First-principles data

PBEsol at r2SCAN's lattice gives the B_Si–C_O pair in alpha-quartz SiO2 in P3221, trigonal (q = 0, point group C1) a mean B–O distance (defect B to 2 O neighbours) of 1.363 angstrom and a bond length r(C–O) in the defect centre of 1.386 angstrom.